BaOsGeO$_6$ (P312, trigonal), +2.4% shear strain between [1-100] and [11-20]
functional: r2SCAN meta-GGA
E$_{strain}$: 1.442 meV/atom
shearing stress: 1.336 GPa

In3ScO6 (R-3), +1.8% shear strain between [11-20] and [0001]
functional: PET-OMat-S (machine-learned potential)
E$_{strain}$: 0.837 meV/atom
shearing stress: 1.101 GPa

TlSe-type In$_{0.5}$Ga$_{0.5}$Te, -1% biaxial strain in the (100) plane
functional: r2SCAN meta-GGA
E$_{strain}$: 1.132 meV/atom
mean biaxial stress (tension positive): -0.564 GPa

In7GaSb8 (P-4m2), -0.8% uniaxial strain along [110]
functional: DFT (PBEsol)
E$_{strain}$: 0.192 meV/atom
tension-positive uniaxial stress: -0.261 GPa

LaCr$_2$Si$_2$ (I4/mmm, tetragonal), +0.8% uniaxial strain along [110]
functional: MACE-MPA-0 (machine-learned potential)
E$_{strain}$: 0.355 meV/atom
tension-positive uniaxial stress: 0.791 GPa

MgZnSSe (Pm, monoclinic), -1.6% biaxial strain in the (001) plane
functional: r2SCAN meta-GGA
E$_{strain}$: 4.102 meV/atom
mean biaxial stress (tension positive): -1.833 GPa

CoVO$_4$ (Cmmm, orthorhombic), +1% biaxial strain in the (100) plane
functional: PET-MAD-S 1.6 (machine-learned potential)
E$_{strain}$: 3.556 meV/atom
mean biaxial stress (tension positive): 6.003 GPa

PtN2 (Pa-3), +1.6% biaxial strain in the (001) plane
functional: PET-MAD-S 1.6 (machine-learned potential)
E$_{strain}$: 10.57 meV/atom
mean biaxial stress (tension positive): 10.95 GPa